At the r2SCAN+rVV10 level, CrHg₂S₆Ta₂ (space group C2/m) shows a Fermi-level DOS including spin-orbit effects of 0.22 per eV per atom.
At the r2SCAN level, As₂HfPd (space group P4/nmm) shows a Fermi-level DOS including spin-orbit effects of 0.58 per eV per atom.